Simulation summary

crystal	symmetry	functional	remark	electron effective mass m* [m0]
ScGaAl2N4	Pmm2	PBEsol	-	0.51
MgGa2Te3Se	P1	r²SCAN	doubtful	0.43
Ca1 Mn1 O6 Si2	R-3, no. 148	PBEsol	-	0.40
Ba2 O6 Pt1 Ti1	Fm-3m, no. 225	TASK	doubtful	0.34
N2 O1 Ti2	Cmc2<sub>1</sub>, no. 36	r²SCAN	-	0.92
As1 Li1 O5 Zr1	C2/c, no. 15	r²SCAN	-	0.64
Al2 Ba2 Ga2 S1 Se7	Cm, no. 8	LDA	-	0.34
P1 Sb1 Sn1 Sr2	P2<sub>1</sub>/m, no. 11	PBEsol	-	0.17
Ge1 O4 Pb2	P1, no. 1	r²SCAN+rVV10	-	0.77
Cl8 Pb1 Sn3	Cm, no. 8	mBJ	-	0.93
Cs2 I4 Mg1	I4/mmm, no. 139	HSE06	-	0.43
ordered AlSb<sub>0.6</sub>As<sub>0.4</sub>	Cm, no. 8	BEEF-vdW	-	0.09
B1 Na1 O2	I-42d, no. 122	PBEsol	-	0.56
B2 Ba2 Ca1 Se4 Te2	P-1, no. 2	r²SCAN	-	1.22
As1 Ba1 Ca1 Li2 Sb1	C2/m, no. 12	PBEsol	doubtful: it relaxed to a cell whose proportions differ from the given one's by over 8%	0.40
WMo2STe3Se2	Cm	BEEF-vdW	doubtful	0.74
Ba1 La2 O6 Sn1	R3, no. 146	r²SCAN+rVV10	-	0.52
Br3 Hf2 I1 Se4	P1, no. 1	HSE06+D3(BJ)	-	0.54
Hf1 Mg6 O8	Fm-3m, no. 225	PBEsol	-	0.35
As2 Ba1 Hf1 O8	P-3, no. 147	HSE06	-	0.47
Ag1 H2 I4 Rb1	I222, no. 23	PBEsol+D3	-	0.30
RbLiTlSb	R3m	PBEsol	-	0.27
KBrI2	P63/mmc	r²SCAN+D3(BJ)	-	0.58
Bi1 F6 Rb1 Zn1	P312, no. 149	PBEsol	-	1.10